PrBi8Fe7(BO3)16 [R-3, no. 148] was studied in r2SCAN+U, where its mean sound velocity (Debye average) equals 3.51 km s⁻¹, its longitudinal sound velocity along the fastest direction equals 7.08 km s⁻¹, its slowest speed of sound in any crystal direction equals 2.63 km s⁻¹, its polycrystalline specific acoustic impedance ρv_L equals 36.4 MRayl and its amorphous limit of the lattice thermal conductivity at 300 K from the Cahill model equals 1.18 W/m-K.

SnO(SO4) [C2/c] was studied in r2SCAN, where its ΔH_f equals -1.5 eV atom⁻¹.

Within r2SCAN+rVV10, the (100) surface of Sb2SeBr4 [P1, no. 1] is found to have a surface energy γ of 0.1 J/m^2.

The (101) surface of Ca2La3N4 [C2/m, no. 12] was studied in r2SCAN, where its surface energy γ equals 0.6 J/m^2.

Within r2SCAN, La2TmRu2 [I4/mmm, no. 139] is found to have a ρ_calc of 9.80 g/cm^3 and a DOS(E_F) of 0.762 per eV per atom.

Within r2SCAN+rVV10, the (2-10) surface of Sr8Zn4Ta3SbO20F4 [P1] is found to have a surface energy γ of 1.2 J/m^2.

Within r2SCAN, ordered Cs0.5K0.5Ca3SiAs [P2/m, no. 10] is found to have a shear modulus μ of 15 GPa and a tensile modulus of 36 GPa.

Ba2CeBiO6 [P-1, no. 2] was studied in HSE06, where its theoretical band gap E_g equals 1.2 eV.

Cs3Zn3BiP2 [Cmcm, no. 63] was studied in LAK, where its magnetic moment per atom equals 0.0 μ_B/atom.

Within HSE06, Cu3ZnInSnO6 [P-6c2] is found to have a theoretical smallest valence-to-conduction band separation at the same k-point of 1.85 eV, a theoretical band gap with SOC of 1.82 eV, a ρ_calc of 6.28 g/cm^3 and an energy relative to competing phases of 8 meV per atom.

The (01-12) surface of scandium orthoaluminate (ScAlO3) [R-3, no. 148] was studied in r2SCAN (remark: on (01−12), C next to Sc, H to O), where its CH4 dissociated-state energy with the fragments next to each other (r2SCAN meta-GGA) equals 0.51 eV.

TiGe2O6 [Pmn2_1, no. 31] was studied in r2SCAN, where its average volume per atom equals 10 Å³/atom.